Calculated properties

When AgCuO₄ [Imma] is calculated with SevenNet-l3i5 (machine-learned potential) (remark: doubtful: it relaxed to a cell whose proportions differ from the given one's by over 8%), the wavenumber of the lowest-lying optical phonon at the Brillouin zone centre (negative if imaginary) is -70.68 cm^-1. When TiSiC2 [P3m1] is calculated with PET-OMat-S (machine-learned potential), the wavenumber of the lowest-lying optical phonon at the Brillouin zone centre (negative if imaginary) is 98.71 cm^-1. When TaMnSi₄ [C2/m] is calculated with PET-OMat-S (machine-learned potential), the wavenumber of the lowest-lying optical phonon at the Brillouin zone centre (negative if imaginary) is 183.2 cm^-1. We ran PBE on InAlO₃ [C2/m] and found that its wavenumber of the lowest-lying optical phonon at the Brillouin zone centre (negative if imaginary) is 78.30 cm^-1. When RuNiSi₂ [P2₁] is calculated with SevenNet-l3i5 (machine-learned potential), the wavenumber of the lowest-lying optical phonon at the Brillouin zone centre (negative if imaginary) is 106.2 cm^-1. We ran PET-OMat-S (machine-learned potential) on CrTaO₄ [Cmmm] and found that its wavenumber of the lowest-lying optical phonon at the Brillouin zone centre (negative if imaginary) is 43.21 cm^-1. We ran LDA on GaAlNP [R3m] and found that its wavenumber of the lowest-lying optical phonon at the Brillouin zone centre (negative if imaginary) is 119.4 cm^-1. When Mo₃CrN₄ [P6̄m2] is calculated with PBEsol, the wavenumber of the lowest-lying optical phonon at the Brillouin zone centre (negative if imaginary) is 114.6 cm^-1. When CaNiZnP₂ [I4̄m2] is calculated with PBEsol, the wavenumber of the lowest-lying optical phonon at the Brillouin zone centre (negative if imaginary) is 69.42 cm^-1. We ran PBEsol on CdHgSeTe [P3m1] and found that its wavenumber of the lowest-lying optical phonon at the Brillouin zone centre (negative if imaginary) is 24.63 cm^-1. When Co₂FeAl [P4/mmm] is calculated with EAM (force field), the wavenumber of the lowest-lying optical phonon at the Brillouin zone centre (negative if imaginary) is 188.2 cm^-1. We ran PBEsol on Mo₃Ag₂ [C2/m] and found that its wavenumber of the lowest-lying optical phonon at the Brillouin zone centre (negative if imaginary) is 64.49 cm^-1. We ran MACE-MPA-0 (machine-learned potential) on FeCoSi₄ [R3̄m] and found that its wavenumber of the lowest-lying optical phonon at the Brillouin zone centre (negative if imaginary) is 91.90 cm^-1. We ran SevenNet-l3i5 (machine-learned potential) on IrPtSi₂ [P2₁/m] and found that its wavenumber of the lowest-lying optical phonon at the Brillouin zone centre (negative if imaginary) is 22.24 cm^-1. We ran SevenNet-l3i5 (machine-learned potential) on ScInAl₂O₆ [P3̄m1] and found that its wavenumber of the lowest-lying optical phonon at the Brillouin zone centre (negative if imaginary) is 108.4 cm^-1. When Zr₂Rh₂BiSb [R3m] is calculated with PET-MAD-S 1.6 (machine-learned potential), the wavenumber of the lowest-lying optical phonon at the Brillouin zone centre (negative if imaginary) is 80.67 cm^-1. We ran PBEsol on Hg₂ZnSeTe₂ [Imm2] and found that its wavenumber of the lowest-lying optical phonon at the Brillouin zone centre (negative if imaginary) is 18.44 cm^-1. We ran optB88-vdW on Cu₂SnBi [P6̄m2] and found that its wavenumber of the lowest-lying optical phonon at the Brillouin zone centre (negative if imaginary) is 72.96 cm^-1. When Al₃PAs₂ [I4̄m2] is calculated with PBEsol, the wavenumber of the lowest-lying optical phonon at the Brillouin zone centre (negative if imaginary) is 87.99 cm^-1, the direction-averaged optical dielectric constant is 9.127 and the mean long-wavelength refractive index is 3.021. When Zr₂Ti₂NbN₅ [C2/m] is calculated with PET-MAD-S 1.6 (machine-learned potential), the wavenumber of the lowest-lying optical phonon at the Brillouin zone centre (negative if imaginary) is 39.50 cm^-1. When Sb6SSe2Te6 [Cm] is calculated with SevenNet-l3i5+D3(BJ) (machine-learned potential), the wavenumber of the lowest-lying optical phonon at the Brillouin zone centre (negative if imaginary) is 44.83 cm^-1. We ran PBEsol on Nb5V2 [C2/m] and found that its wavenumber of the lowest-lying optical phonon at the Brillouin zone centre (negative if imaginary) is 128.2 cm^-1. When Ti₃Mo₄ [C2/m] is calculated with EAM (force field), the wavenumber of the lowest-lying optical phonon at the Brillouin zone centre (negative if imaginary) is 98.12 cm^-1. We ran PBE on InCu₃O₂ [R3̄m] and found that its wavenumber of the lowest-lying optical phonon at the Brillouin zone centre (negative if imaginary) is 53.92 cm^-1. We ran PBEsol+D3 on InGaSb₂ [P3m1] and found that its wavenumber of the lowest-lying optical phonon at the Brillouin zone centre (negative if imaginary) is 28.75 cm^-1. We ran PBEsol on CoCu₂ [Fm3̄m] and found that its wavenumber of the lowest-lying optical phonon at the Brillouin zone centre (negative if imaginary) is 181.7 cm^-1. When PtCuSn₂ [Pnnm] is calculated with PET-OMat-S (machine-learned potential), the wavenumber of the lowest-lying optical phonon at the Brillouin zone centre (negative if imaginary) is 45.29 cm^-1. We ran MACE-MPA-0 (machine-learned potential) on SnGe₂SeTe₂ [Cm] and found that its wavenumber of the lowest-lying optical phonon at the Brillouin zone centre (negative if imaginary) is 58.82 cm^-1. When Cd₂HgS₂Te [P3m1] is calculated with Stillinger-Weber (force field), the wavenumber of the lowest-lying optical phonon at the Brillouin zone centre (negative if imaginary) is 47.77 cm^-1. We ran PBEsol on TiSiO₄ [Cmmm] (remark: doubtful) and found that its wavenumber of the lowest-lying optical phonon at the Brillouin zone centre (negative if imaginary) is 109.4 cm^-1, its direction-averaged optical dielectric constant is 5.744 and its mean long-wavelength refractive index is 2.397. We ran PET-OMAD-S (machine-learned potential) on AgCu₂AuSn₂ [I4mm] and found that its wavenumber of the lowest-lying optical phonon at the Brillouin zone centre (negative if imaginary) is 50.17 cm^-1. When MoReS₃Se [Pm] is calculated with rVV10, the wavenumber of the lowest-lying optical phonon at the Brillouin zone centre (negative if imaginary) is 116.2 cm^-1.